[one-shot HSE06 on r2SCAN+rVV10 orbitals and geometries] a free-standing (101) film of 6 cation layers cut from tetragonal (P42/nmc) ZrO2, indexed on a 3.6 × 3.6 × 5.2 Å cell, bare, doped with 1 Zn for Zr and 1 O vacancy per 45 Å² cell, dopants in the middle layers (remark: not checked against measurements; the doped film is only metastable; includes a rearrangement of a face): solution energy (taking up wurtzite ZnO and giving off monoclinic ZrO2) = 1.544 eV per Zn